First-principles data

r²SCAN+rVV10//rev-vdW-DF2 gives the reaction MoCp2Cl2* → Mo(cyclo[CCHCHCHCH])CpCl2* + H* on Mo(110) precovered with 24.0 B per nm² (1.75 nm² of surface per periodic cell) (remark: the same calculation in rev-vdW-DF2 missed its lab check on clean surfaces' barriers; the barrier may be too high, as the path starts above the reactants' lowest state; the search may have missed a lower arrangement of the layer; it binds differently on the clean surface; further bonds break past the saddle) a ΔEa,app (covered − clean), with gas-phase reference states of 2.31 eV.
rev-vdW-DF2 predicts that the reaction Mo(CO)6* → Mo(CO)5* + CO* on Si-terminated tetragonal MoSi2(112) precovered with 4.8 H per nm² (1.65 nm² cell) (remark: this method missed its lab check on clean surfaces' barriers; it binds differently on the clean surface) has a ΔEa,app (covered − clean), with gas-phase reference states of 0.05 eV.
RPBE//rev-vdW-DF2 predicts that the reaction Ti(N(CH3)2)3(Cp)* → Ti(CH3NCH2)(N(CH3)2)2(Cp)* + H* on Si-terminated C54-TiSi2(111) precovered with 3.3 N(CH3)2 per nm² (1.82 nm² of surface per periodic cell) (remark: the surface itself rearranges; it binds differently on the clean surface) has a ΔEa,app (covered − clean), with gas-phase reference states of 0.37 eV.
r²SCAN+rVV10//rev-vdW-DF2 predicts that SiH₃N(CH₃)₂* → SiH₂N(CH₃)₂* + H* on Cl-precovered, Si-terminated NiSi₂(111) (8.7 Cl/nm²) (1.15 nm² of surface per periodic cell) (remark: the same calculation in rev-vdW-DF2 missed its lab check on clean surfaces' barriers; the surface itself rearranges; the layer rearranges into a higher form than its reference, and a lower one may exist; it binds differently on the clean surface) has a ΔEa,app (covered − clean), with gas-phase reference states of 1.77 eV.
r²SCAN+rVV10//rev-vdW-DF2 predicts that the reaction Si2H6* → 2 SiH3* on Si-terminated MnP-type RhSi(011) (axes b < a < c) precovered with 12.6 Si per nm² (1.58 nm² of surface per periodic cell) (remark: the same calculation in rev-vdW-DF2 missed its lab check on clean surfaces' barriers; the search may have missed a lower arrangement of the layer; the clean surface was searched harder than the layer; it binds differently on the clean surface; the clean surface's value is doubtful) has a ΔEa,app (covered − clean), with gas-phase reference states of 0.66 eV.
rev-vdW-DF2 gives the reaction Ir(EtCp)(chd)* → Ir(EtCp)* + chd* on Ir(111) precovered with 7.4 O per nm² (1.61 nm² cell, chd: 1,3-cyclohexadiene) (remark: this method missed its lab check on clean surfaces' barriers; the clean surface's value is doubtful; DFT didn't follow the whole path; it binds differently on the clean surface) a ΔEa,app (covered − clean), with gas-phase reference states of 0.67 eV.
RPBE//rev-vdW-DF2 gives the elementary step HCHO* ⟶ HCO* + H* on a Ru(0001) surface precovered with 2,3-dimethylbutadiene at 1.3 nm⁻² (1.59 nm² cell, dmbd: 2,3-dimethylbutadiene) (remark: the clean surface's cell may differ in width) a ΔEa,app (covered − clean), with gas-phase reference states of 0.07 eV.
RPBE//rev-vdW-DF2 predicts that TiF₄* → TiF₃* + F* on H-precovered, Al-terminated Al₃Ti(110) (17.1 H/nm²) (1.4 nm² of surface per periodic cell) (remark: the layer rearranges into a higher form than its reference, and a lower one may exist; the search may have missed a lower arrangement of the layer; it binds differently on the clean surface) has a ΔEa,app (covered − clean), with gas-phase reference states of 0.95 eV.